## C4TaW3 (Pm-3m)
PET-OMAD-S (machine-learned potential) results
remark: doubtful: the cell and its end members may not have kept one structure
TaC–WC mixing energy (Fm-3m endmembers as reference): 1.828 meV/atom

## C2TaW (P4/mmm)
LDA results
remark: doubtful: it includes the strain energy of another functional's geometry
TaC–WC mixing energy (Fm-3m endmembers as reference): -3.618 meV/atom